formula; space group; system; method; remark; result
Ge(100)-(2×1) with coadsorbed SH and H (one pair per dimer, all SH along one edge of the dimer row); -; band of the S-H stretch of weakly hydrogen-bonded SH bonded to Ge (one mode per cell) at the reacting site before the step S-H* + SiMe3(NMe2) → S-SiMe3* + HNMe2, computational cell 1.3 nm² in area; r2SCAN+rVV10; -; "harmonic vibrational wavenumber ν̃ 2595 1/cm; harmonic frequency with H replaced by D 1864 1/cm"
hexagonal molybdenum ditelluride; -; Ni at an interstitial site (Ni_i); r2SCAN+rVV10; a lower state may be missing; "unpaired-electron count n_unp at a net charge of +1 1; unpaired-electron count n_unp at a net charge of 0 0.0; local magnetic moment on the Ni atom in charge state +1, within its PAW sphere 0.30 μB"
C-type yttria; -; N replacing O paired with a vacancy on the O sublattice (N_O–V_O), charge 0, spin 1/2, about C1 symmetry, nucleus: Y with 4 O at 2.19 to 2.38 Å and 1 N at 2.20 Å, 3.71 Å from the atom with the most spin; DFT-HSE06; "hardly checked against measurements for such a metal; the orbital term is left out, and may be large; the isotropic part lacks core polarization"; "yttrium-89 principal hyperfine coupling closest to zero -11.4 MHz; ⁸⁹Y HFC principal value (middle in magnitude) -11.6 MHz; yttrium-89 principal hyperfine coupling of greatest magnitude -22.3 MHz"
TiO2 in the rutile structure with Ti partially replaced by Pb and Ta (1 and 2, respectively, in 16 formula units); -; relaxed to zero stress, lowest-energy configuration sampled, SG P1; HSE06 on r2SCAN+rVV10 geometries; "not checked against measurements; the rutile cell can't hold a distortion that may lower it"; calculated bandgap 1.69 eV
wurtzite AlN; P63mc; B on Al's site next to Zr on Al's site, charge -1, spin 1, about Cs symmetry, nucleus: Al with 4 N at 1.83 to 1.92 Å, 3.45 Å from the atom with the most spin, mean of 2 alike; DFT-HSE06; "sensitive to the k-mesh; the isotropic part lacks core polarization"; "a_iso(²⁷Al) 10.7 MHz; ²⁷Al anisotropic hyperfine constant b (A∥ = a + 2b) 0.62 MHz"
MFM capacitor at V = 0 (film: Pca21 HfO2 (001), both electrodes: NbN (111) with N termination); -; single-domain slab with 8 cation planes, rock-salt-structured NbN strained to match it, abrupt contacts, P = 0 for cubic fluorite; PBEsol on r2SCAN+rVV10 geometries; "the same calculation in HSE06 missed its lab check; an electrode reconstructed"; depth of the valence-band maximum below the electrode Fermi level (P toward the interface) 0.51 eV
pre-reactive complex for gas-phase ligand exchange between InCl3 and BBr3 to form InBrCl2 and BBr2Cl; -; singlet spin state; ωB97X-D3(BJ); -; "In-Cl internuclear distance for the bond broken in going from reactants to products 2.30 Å; Mayer bond order for the indium–chlorine bond that undergoes cleavage in the reaction 1.00; B-Br internuclear distance for the bond broken in going from reactants to products 1.93 Å; Mayer bond order for the boron–bromine bond that undergoes cleavage in the reaction 1.19; In-Br internuclear distance for the bond formed in going from reactants to products 2.82 Å; Mayer bond order of the new In–Br bond made by the reaction 0.29"
SiC (silicon carbide); P63mc; Si recoil, single 81 eV recoil event, 4H structure, one of the nonequivalent lattice sites, 4-fold coordinated by C, 192-atom simulation cell, T = 0 K, initial velocity along [1 -0.61 -0.39 0.7] at 33° to a nearest-neighbor direction, aimed 0.7 Å wide of the Si atom 3.0 Å ahead; r2SCAN molecular dynamics; -; "recoil atom kinetic energy after 3.35 fs 71.17 eV; recoil atom kinetic energy after 4.82 fs 62.22 eV; recoil atom kinetic energy after 7.48 fs 50.39 eV; recoil atom kinetic energy after 11.1 fs 28.33 eV; recoil atom kinetic energy after 16.73 fs 9.79 eV; recoil atom kinetic energy after 24.83 fs 2.81 eV"
normal-density amorphous SiO2 generated by bond switching; -; reaction Si-O + HCl → Si-Cl + H-O of one molecule with one Si-O bond, lowest-lying among such bonds considered; r2SCAN+rVV10; "barely checked against measurements; the glass is a bond-switching model; probably about 0.2 eV too low, to judge by coupled cluster on molecules; the attacked bond doesn't fully break"; ETS (vs. free gas + empty glass) 0.47 eV
bixbyite In2O3; Ia-3; Ir on In's site, S6-symmetric In site, charge +1, 1 unpaired electron, no free-carrier scattering; HSE06 (partly with r2SCAN force constants) + T-matrix and Boltzmann transport; "the same calculation in r2SCAN missed its lab check on dopants that give free carriers; the defect's scattering is probably a little low; leaves out scattering by the defect's spin or reorientation"; "κL at room temperature with 1 × 10¹⁷ defects/cm³ 12.8 W m-1 K-1; κph (T = 300 K, n_def = 1 × 10¹⁸ cm⁻³) 12.7 W m-1 K-1; phononic thermal conductivity at room temperature with 1 × 10¹⁹ defects per cubic centimetre 12.7 W m-1 K-1; lattice heat conductivity for 1 × 10²⁰ defects per cubic centimetre at room temperature 12.1 W m-1 K-1; κ_lat(300 K) at a defect concentration of 1×10²¹ cm⁻³ 9.23 W m-1 K-1"
hydrogen interstitial defect in amorphous In-Ga-Zn oxide of metal composition In:Ga:Zn = 2:1:1; -; simulation cell of 171 atoms, sample ID 4; DD-PBE0 + transition-state theory with r2SCAN prefactors; "a learned potential made the glass; the activation energy is too high, to judge by measurements"; common logarithm of the pre-exponential diffusion constant D₀ in cm² s⁻¹, charge state +1, 100 to 400 °C -2.7
TiCl4 adsorbed on Al-terminated γ-TiAl(110) precovered with 6.6 C2H5 per nm²; -; 1.37 nm² cell; RPBE//rev-vdW-DF2; "the same calculation in rev-vdW-DF2 missed its lab check on clean surfaces; the surface itself rearranges; may include the slab's own magnetism; the program warned about an electronic state; an adsorbed state may be short-lived; may include a further rebuilding of the surface"; adsorption energy, with more negative values meaning stronger binding 0.17 eV